When a C atom (in a molecule with no bond to the surface; bonded to 3 H and C; one of 2 alike) of intact adsorbed iPrOH on am-SiO2 with a surface OH concentration of 4.1 per nm² (coverage 0.69 per nm²) is calculated with HSE06 ΔSCF on r2SCAN+rVV10 geometries (remark: not checked against measurements; one small patch, and a learned potential made the glass; the surface is metastable, as it has a lower form), the core-level C 1s binding-energy shift (relative to C bonded to 3 H and C in gaseous iPrOH) is -0.61 eV. When a C atom (in C10H24MoN3; bonded to 3 H and C; 3.7 Å above the adsorbate-free surface's top heavy atom; one of 3 alike) of the adsorbed product of the step O-H* + Mo(NtBu)2(NMe2)2 → O-Mo(NtBu)2(NMe2)* + HNMe2 on hydroxylated m-HfO2(-111) with terminal and bridging OH coverages of 2.3 and 2.3 nm⁻² (coverage 0.76 per nm²) is calculated with PBEsol ΔSCF on r2SCAN+rVV10 geometries (remark: not checked against measurements; the product may have lower forms), the core-level C 1s binding-energy shift (relative to C bonded to 3 H and C in gaseous Mo(NtBu)2(NMe2)2) is 0.24 eV. When a C atom (bonded to 3 H and Si; C-Si 1.86 Å) of intact adsorbed SiMe3(OMe) on bare α-Al2O3(0001) (coverage 0.73 per nm²) is calculated with PBEsol ΔSCF on r2SCAN+rVV10 geometries (remark: not checked against measurements; at best metastable, as a reacted form is lower), the core-level C 1s binding-energy shift (relative to C bonded to 3 H and Si in gaseous SiMe3(OMe)) is 0.33 eV. We ran r2SCAN ΔSCF on r2SCAN+rVV10 geometries on a C atom (in C10H9Co2O4; bonded to 2 C and 2 Co) of reacted dicobalt hexacarbonyl tert-butylacetylene (split into C10H9Co2O4 (on Al and Ru), 2 × CO (on Ru) and H (on Ru)) on bare RuAl(110) (coverage 1.00 per nm²) (remark: not checked against measurements; other products may be lower) and found that its core-level C 1s binding-energy shift (relative to C bonded to 2 C and 2 Co in gaseous CCTBA, after adding the adsorbate-free surface's work function) is -2.18 eV, its initial-state part of the C 1s shift (relative to C bonded to 2 C and 2 Co in gaseous CCTBA, after adding the adsorbate-free surface's work function) is 0.12 eV and its final-state (screening) part of the C 1s shift (relative to C bonded to 2 C and 2 Co in gaseous CCTBA, after adding the adsorbate-free surface's work function) is -2.30 eV. We ran RPBE ΔSCF on r2SCAN+rVV10 geometries on a C atom (in C8H25N4Ti, which has no bond to the surface; bonded to 3 H and N; one of 8 alike) of reacted Ti(NMe2)4 (turned into C8H25N4Ti (with H from the slab, with no bond to the surface)) on Ru(0001), with a full layer of H in fcc hollows (coverage 0.99 per nm²) (remark: not checked against measurements; other products may be lower; the hole is probably overscreened in this small cell; a charge-transfer final state, so the main line may lie higher) and found that its XPS chemical shift of C 1s relative to carbon bonded to 3 H and N in gaseous tetrakis(dimethylamido)titanium, corrected by adding the adsorbate-free substrate's work function is 0.92 eV. We ran r2SCAN ΔSCF on HSE06 geometries on a C atom (bonded to 4 Si at 1.83 to 2.06 Å; 1.8 Å from the defect's centre; 1.1 Å into the 4H-SiC from the interface at the Si face (0001) of 4H-SiC) at a Si dangling bond (backed by three C) (charge +1; 1.0 Å into the 4H-SiC from the interface at the Si face (0001) of 4H-SiC) in a stack of model 3 of SiO2 on polar 4H-SiC surfaces (remark: atoms' shifts narrowly missed their lab check; one small model of the interface) and found that its C 1s chemical shift relative to the same atom in the absence of the defect is 0.97 eV. When a C atom (in CH3S; bonded to 3 H and S) of reacted MeSH (split into CH3S (on Si) and H (on Si)) on clean Si(100)-p(2×2) surface with asymmetric dimers (coverage 0.85 per nm²) is calculated with PBEsol ΔSCF on r2SCAN+rVV10 geometries (remark: not checked against measurements; other products may be lower), the core-level C 1s binding-energy shift (relative to C bonded to 3 H and S in gaseous MeSH) is -1.62 eV. When a C atom (bonded to H and 2 C, and to 2 Ir of the surface) of intact adsorbed RuCp2 on bare Ir(111) (coverage 0.98 per nm²) is calculated with r2SCAN ΔSCF on r2SCAN+rVV10 geometries (remark: not checked against measurements; partly dissociated, with a bond stretched by over 18%; at best metastable, as a reacted form is lower), the C 1s core-level shift relative to C bonded to H, 2 C and Ru in gas-phase RuCp2 (adsorbate-free surface's work function added) is -0.11 eV, the initial-state part of the C 1s shift (relative to C bonded to H, 2 C and Ru in gaseous RuCp2, after adding the adsorbate-free surface's work function) is 2.69 eV and the final-state (screening) part of the C 1s shift (relative to C bonded to H, 2 C and Ru in gaseous RuCp2, after adding the adsorbate-free surface's work function) is -2.80 eV. We ran r2SCAN ΔSCF on r2SCAN+rVV10 geometries on a C atom (in CF; bonded to F, and to N and Al of the surface) of reacted CF2 (split into CF (on Al and N) and F (on Al)) on bare (10-10) face of AlN (coverage 1.08 per nm²) (remark: not checked against measurements; other products may be lower; less sure, as electrons probably drifted into a level that the hole pulls down) and found that its E_B(C 1s) − E_B(C 1s of C bonded to 2 F in gas-phase CF2) is -6.31 eV and its electronic relaxation part of the carbon 1s XPS shift, referenced to C attached to 2 F in CF2 vapour is -3.97 eV. We ran RPBE ΔSCF on r2SCAN+rVV10 geometries on a C atom (bonded to 2 H, C and I) of intact adsorbed EtI on pristine molybdenum (110) substrate (coverage 0.89 per nm²) (remark: not checked against measurements; at best metastable, as a reacted form is lower) and found that its core-level C 1s binding-energy shift (relative to C bonded to 2 H, C and I in gaseous EtI, after adding the adsorbate-free surface's work function) is -3.28 eV. When a C atom (in C5H9O2; bonded to 3 H and C; one of 3 alike) of reacted tBuCOOH (split into C5H9O2 (on Ti) and H (on Ti)) on bare (100) face of TiN (coverage 0.86 per nm²) is calculated with PBEsol ΔSCF on r2SCAN+rVV10 geometries (remark: not checked against measurements; other products may be lower; the hole is probably overscreened in this small cell; a charge-transfer final state, so the main line may lie higher), the core-level C 1s binding-energy shift (relative to C bonded to 3 H and C in gaseous tBuCOOH, after adding the adsorbate-free surface's work function) is -1.92 eV. When a C atom (in CH3; bonded to 3 H, and to Ga of the surface) of reacted AlMe3 (split into C2H6Al (on O) and CH3 (on Ga)) on am-InGaZnO4 with a surface OH concentration of 6.9 per nm² (coverage 0.86 per nm²) is calculated with HSE06 ΔSCF on r2SCAN+rVV10 geometries (remark: not checked against measurements; one small patch, and a learned potential made the glass; the surface is metastable, as it has a lower form; other products may be lower), the C 1s binding energy shift relative to C bonded to 3 H and Al in gas-phase trimethylaluminum is -0.92 eV. We ran PBEsol ΔSCF on r2SCAN+rVV10 geometries on a C atom (bonded to 3 F and C; C-F 1.32 to 1.41 Å, C-C 1.52 Å) of intact adsorbed hexafluoroacetylacetone (enol) on clean (001)-oriented C54 TiSi2 surface (coverage 0.64 per nm²) (remark: not checked against measurements; the thin slab distorts; the surface is metastable, as it has a lower form) and found that its core-level C 1s binding-energy shift (relative to C bonded to 3 F and C in gaseous Hhfac, 1.34, 1.34, 1.34 and 1.52 Å from its heavy neighbours, after adding the adsorbate-free surface's work function) is -3.06 eV.